DFT results

Calculations on a complex of a Zr-on-Al substitution and a H interstitial in sapphire (aluminum oxide) (charge +1, spin 1/2, about C1 symmetry, nucleus: O with 4 Al at 1.88 to 1.99 Å and 1 H at 2.15 Å, 2.15 Å from the atom with the most spin) with r2SCAN on HSE06 geometries (remark: this charge is never the stable one) yield a quadrupole coupling eQVzz/h of ¹⁷O of 2.02 MHz and a net spin on the atom (in its Voronoi cell) of 0.032 electrons.